First-principles data

The reaction MoCl5 → MoCl4* + Cl* at a full inhibitor layer of butylphosphonic acid (bound by BuPO3H2 + OH* → PC4H10O3* + H2O; 5.4 per nm²) on a-Al2O3 (7.2 OH/nm²) (1.11 nm² supercell, gas pressure 10 Pa) was studied in transition-state theory on HSE06-D3(BJ)//r2SCAN+rVV10 (remark: not checked against measurements; from a constrained structure, not a true saddle; one patch of a glass that a learned potential made; the reference layer relaxed to a lower form; the slab has a lower form; with estimated vibrations), where its log10 of the rate constant of the reaction from the adsorbed state in s⁻¹ (400 °C) equals -63.5.